Calculated properties

Task: estimate the ωB97X-D3(BJ) result for the vapor-phase conversion of NbHCl4 and AlH3 into NbH2Cl3 and AlH2Cl by exchange of ligands.
Answer: entropy of reaction at 298 K and 1 bar 29.7 J/(mol K) and ΔZPE_rxn 2.1 kJ/mol

Task: estimate the ωB97X-D3(BJ) result for the protolytic elimination of CH4 from Al(CH3)2I + HI to form Al(CH3)I2 in the gas phase.
Answer: entropy of reaction at 298 K and 1 bar -10.3 J/(mol K) and ΔZPE_rxn 12.8 kJ/mol